When CdV4GaC2 [P-6m2] is calculated with r2SCAN meta-GGA, the volume is 12 Å³/atom. When Cd6S3Se2Te [P31m] is calculated with PBEsol+D3, the calculated band gap is 0.5 eV. We ran DFT (PBEsol) on IrPdCuAl [F-43m] (-1% uniaxial strain along [110]) (remark: without LO-TO splitting) and found that its highest zone-center phonon is 307 cm-1. When Ba2SrPbSe4 [P2/m] (+1.5% biaxial strain in the (001) plane) is calculated with DFT (PBEsol) (remark: without LO-TO splitting), the highest zone-center phonon is 140 cm-1.